With r2SCAN meta-GGA, we obtain for a Zn atom (with a share of the trapped electrons; neighbours O at 2.02, 2.05 and 2.08 Å; nearest metal Ga at 2.53 Å; 1.82 Å from the defect) at an O vacancy (charge 0; the missing O was bonded to 1 In, 1 Ga and 2 Zn; nearest metals Ga at 1.5 Å, Zn at 1.8 Å, In at 2.3 Å, Zn at 2.6 Å and Ga at 3.4 Å) in a-InGaZnO4 (cooling rate 270 K/ps) (remark: not checked against measurements; a learned potential made the glass; the structure isn't a minimum in HSE06; includes a lasting rearrangement of the glass; with the core hole its sign may differ) a ΔE_B(Zn 1s, initial state) with respect to the pristine-film Zn average of 0.38 eV and a Zn 1s BE shift (initial state only, same atom, defective minus pristine) of 0.48 eV.